Computed values

## Cr2Rh3 (I4/mmm)
DFT-r2SCAN results
V/N: 14 A^3/atom

## cubic ZrPdCuAl (#216)
DFT-r2SCAN results
mean Bader effective charge Q_B of Zr: 1.60 e
mean Bader effective charge Q_B of Pd: -1.78 e
mean Bader effective charge Q_B of Cu: -0.82 e
mean Bader effective charge Q_B of Al: 1.00 e